{"compound": "trigonal ordered Ge0.25Si0.75", "space_group": "P3m1", "method": "LDA", "atomic volume [A^3/atom]": 20}
{"compound": "tetragonal ordered InP0.5As0.5", "space_group": "P-4m2", "system": "+1.5% uniaxial deformation along [001]", "method": "r²SCAN", "atomic volume [A^3/atom]": 27}